Calculated properties

[HSE06] V₄CrMn intermetallic in P4/mmm: calculated band gap = 0.00 eV